At the PBEsol level, tetragonal Rh₆MnCuGa₈ in I4/mmm shows a ΔH_f of -0.53 eV/atom.